Computed values

LAK predicts that GaAlO₃ (R32) (R32 configuration, 12% heteroatomic pairs) (remark: doubtful: it includes the strain energy of another functional's geometry) has a total energy with respect to the R3̄-ordered phase of 9.263 meV per atom.
r²SCAN predicts that ZnSiCl₆ (P3̄) has a total energy with respect to the R3̄-ordered phase of -26.55 meV per atom.